- RhSbS (P2<sub>1</sub>3): r2SCAN polaron mass for electrons 2.5 m_0
- Ta<sub>2</sub>ScS<sub>4</sub> (Imm2): r2SCAN total magnetic moment per atom 0.0 μ_B/atom
- Ba3LaScS6 (R-3c), holes: r2SCAN with spin–orbit coupling peak τ-scaled power factor σS²/τ at 300 K 11 ×10¹⁰ W/(m K² s), peak τ-scaled power factor σS²/τ at 600 K 21 ×10¹⁰ W/(m K² s), peak τ-scaled power factor σS²/τ at 900 K 25 ×10¹⁰ W/(m K² s)
- Bi<sub>6</sub>GeSe<sub>10</sub> (R-3m): HSE06 with spin–orbit coupling Seebeck tensor component S<sub>cc</sub> at 300 K without doping -84 μV K⁻¹